First-principles data

O vacancy near the o-Hf0.5Zr0.5O2(100)/a-Al2O3 interface, 5.9 Å into the orthorhombic Hf0.5Zr0.5O2 from interface 1, total charge 0, reaction: among the atoms of the O vacancy + H2, a step that breaks Zr-H and Hf-H and forms Hf-H / DFT-HSE06 (remark: one path at one site in one model; not checked against measurements) / E_FS relative to neutral site + H2(g) -1.10 eV
niobium disilicide [P6222, hexagonal], rhodium substitutional on niobium / RPBE on r2SCAN geometries (remark: not checked against measurements) / heat of solution of rhodium (references: bulk Rh and bulk Nb) 0.92 eV
H-terminated Ge(100)-(2×1) (one H per dimer atom), etch step (*Ge)2(*GeH)Ge• + CHF3(g) → (*Ge)2(*GeH)GeF + CHF2(g) (the dangling bond taking F from CHF3), supercell cross-section 1.28 nm² / HSE06-D3(BJ)//r2SCAN+rVV10 (remark: its k-points omit Γ, so the gap may be too wide) / calculated band gap of the thin slab before the reaction step, including surface states 1.09 eV / HOMO level of the slab before the etch step (E_vac = 0) -5.11 eV / E_LUMO (slab, before reaction, vs. vacuum) -4.02 eV / calculated thin-slab band gap including surface states at the transition state 0.94 eV / calculated electronic gap of the thin product slab (surface states included, no gas-phase products present) 1.75 eV / E_HOMO of the reacted slab (E_vac = 0, any gas product removed) -5.42 eV
(101) surface of α-cristobalite SiO2 with 4.9 Q³ silanols/nm², band of the symmetric C-H stretch of CH3 bonded to C (2 modes per cell) at the reacting site after the step O-SiMe3* + AlMe2(OiPr) → O-AlMe(OiPr)* + SiMe4 (earlier: SiMe3(NMe2) binds at O-H and loses NMe2 as HNMe2), supercell cross-section 1.6 nm² / r2SCAN+rVV10 (remark: not checked against measurements; the product may have lower forms) / IR band intensity per simulation cell (electric field along the surface normal) 8.5 km/mol
alpha-Al2O3 [R-3c], C on O's site next to Zr on Al's site, charge 0, spin 1/2, about C1 symmetry, nucleus: Al with 5 O at 1.83 to 2.07 Å and 1 C at 1.94 Å, 1.94 Å from the atom with the most spin / DFT-HSE06 (remark: the isotropic part lacks core polarization) / ²⁷Al isotropic hyperfine coupling constant -27.3 MHz / b(²⁷Al) = (A_∥ − A_iso)/2 2.31 MHz
elementary step WO(C6H6)* + * → W(C6H6)* + O* on W(110) / rev-vdW-DF2 (remark: this method puts whole depositions too far uphill; an adsorbate's ring lies on the surface, and has nearly left its metal) / ΔE_rxn (species adsorbed separately) 0.04 eV
monoclinic hafnia [P21/c, monoclinic], nitrogen-niobium pair (N_O–Nb_Hf), charge +1, spin 1/2, on the O site with 3 Hf at a mean 2.08 Å, about C1 symmetry, nucleus: O with 1 Nb at 1.92 Å and 2 Hf at 2.15 to 2.23 Å, 2.65 Å from the atom with the most spin / r2SCAN on HSE06 geometries (remark: this charge is never the stable one) / ¹⁷O quadrupolar coupling constant C_Q -1.37 MHz / net spin within the atom's Voronoi cell 0.073 electrons
cluster of 6 Bi atoms on the bare InP(110) surface, no reaction with the surface / DFT-PBEsol (remark: the same calculation in r2SCAN+rVV10 missed its lab check; the flat form isn't level) / energy of the heaped or upright form relative to the flat-lying form -0.32 eV
Pd atom inserted into amorphous WSi2, inserted into the largest voids, then relaxed, average over sites / DFT-r2SCAN (remark: a learned potential made the glass) / Bader charge of Pd at rest -0.82 e / volume assigned to palladium at rest by Bader partitioning of the charge density 17.0 Å^3 / magnetic moment on Pd at its relaxed site 0 Bohr magnetons / minimum interatomic distance to Pd at its resting site 2.36 Å
unpassivated IrO2(110) surface, etch step *OH + *OH → *O + H2O(g) (H2O forming from OH and a neighbouring OH; once the site has reacted with 2 HF), 1.20 nm^2 surface supercell / RPBE//r2SCAN+rVV10 (remark: not checked against measurements; its electronic state is in doubt; other bonds change too; the initial surface may have a lower form) / reverse activation energy from the adsorbed products 1.09 eV
ruthenium [P63/mmc, hexagonal], cleavage along a (0001) plane doped with Se at Ru sites, 1 Se per 4 primitive in-plane unit cells (planar density 3.95 × 10¹⁴ cm⁻²), electrically neutral cell, fracture plane between layers initially 2.13 Å apart / DFT-r2SCAN / decohesion stress at 0.25 Å opening without atomic relaxation 24.3 GPa / decohesion stress at 0.45 Å opening without atomic relaxation 28.7 GPa / decohesion stress at 0.5 Å opening without atomic relaxation 28.8 GPa / decohesion stress at 0.65 Å opening without atomic relaxation 28.0 GPa / decohesion stress at 0.9 Å opening without atomic relaxation 24.5 GPa / decohesion stress at 1.4 Å opening without atomic relaxation 15.5 GPa
amorphous InGaZnO_x (In/Ga/Zn molar ratio 4/1/1), In atom (bonded to 5 O; 3.93 Å from the defect) at interstitial H (charge -1; as a hydroxyl; nearest metals In at 2.5 Å, In at 2.5 Å, Zn at 2.5 Å, In at 2.8 Å and In at 3.0 Å) / LAK on r2SCAN geometries (remark: such values missed their lab check, which had only other elements; a learned potential made the glass; metals trap two of the electrons, and in HSE06 such forms are almost never as stable as charge +1; includes a lasting rearrangement of the glass) / ¹¹⁵In quadrupolar coupling constant C_Q -223 MHz